First-principles data

Mg3Te2S in No. 131; r2SCAN+rVV10; ΔHf: -1.1 eV atom⁻¹